Computed values

* monoclinic HfO2 [P21/c], interstitial Fe: r²SCAN (remark: a lower state may be missing) Fe local moment for q = +3 (PAW sphere) 2.67 μ_B, Fe local moment for q = 0 (PAW sphere) 2.37 μ_B, Fe local moment for q = -1 (PAW sphere) 1.40 μ_B